Computed values

| compound | system | method | remark | segregation energy relative to a substitutional site in bulk MoSi2 (negative = favorable segregation) [eV] |
|---|---|---|---|---|
| Cu substituting for Si at the (211) twin boundary in C11b MoSi2 | substituting on the most open Si site, one solute atom per 0.85 nm² | r2SCAN | not checked against measurements | -1.05 |